Simulation summary

Task: estimate the PET-OMat-S (machine-learned potential) result for LiSbSeS (Pm, monoclinic) (remark: doubtful: the cell and its end members may not have kept one structure).
Answer: energy of mixing from LiSbS2 and LiSbSe2 in the P21/m structure 9.041 meV/atom